Calculated properties

| compound | space group | measured | theory | remark | ΔE_f [eV/atom] |
|---|---|---|---|---|---|
| NiIr₄ | I4/m | - | HSE06 hybrid DFT | - | 0.06 |
| Ga₂O | P6₃mc | Ga2O (phase not stated): formation enthalpy -82 kcal/mol (298 K) | WC | doubtful: it includes the strain energy of another functional's geometry | -0.79 |
| TaLi₂NaSSe₃ | Cm | - | DFT-LDA | doubtful: it includes the strain energy of another functional's geometry | -0.98 |
| AlNi₂Lu₂ | Immm | - | SevenNet-l3i5 (machine-learned potential) | - | -0.62 |
| Al₄Ge | I4/m | - | MACE-MPA-0 (machine-learned potential) | - | 0.07 |
| V₂Nb₂GeSi | P4mm | - | HSE06 hybrid DFT | - | -0.70 |
| Cu2O | Cmcm | Cu2O (cuprite, Pn-3m): formation enthalpy -168.6 kJ/mol (298 K) | r2SCAN meta-GGA | - | -0.39 |
| SnSiO₄ | P2/c | - | rVV10 | doubtful: it includes the strain energy of another functional's geometry | -2.19 |